Simulation summary

ordered W₀.₂₅Mo₀.₇₅Se₂ in #25; PBEsol0 (remark: doubtful: the k-points may have missed a band edge, or a crossing of bands); computed band gap: 1.89 eV